Computed values

According to ωB97M-V//ωB97X-D3(BJ), the gas-phase dissociation CF3COMe⁺ → CF3 + CH3CO⁺ (parent molecule: 1,1,1-trifluoroacetone) (remark: not checked against measurements) has a dissociation energy D_0 of 0.12 eV.
According to transition-state theory on r2SCAN+rVV10, the reaction NH3(g) → NH2* + H* (dissociative adsorption) at neighbouring atoms of two dimers in one row (bare Ge and bare Ge) on clean Ge(001)-(2×1) (surface supercell of 2.56 nm²) (remark: this method missed its lab check on barriers) has a base-10 logarithm of the per-site rate (s⁻¹, per free site) of barrier crossing from the gas at 1 Torr and 300 °C of 1.9, a base-10 logarithm of the per-site rate (s⁻¹, per free site) of barrier crossing from the gas at 1 Torr and 400 °C of 1.9, a base-10 logarithm of the per-site rate (s⁻¹, per free site) of barrier crossing from the gas at 1 Torr and 500 °C of 1.9, a log10 k (s⁻¹) for barrier crossing from the adsorbed state, 300 °C of 2.4, a log10 k (s⁻¹) for barrier crossing from the adsorbed state, 400 °C of 3.8 and a log10 k (s⁻¹) for barrier crossing from the adsorbed state, 500 °C of 4.9.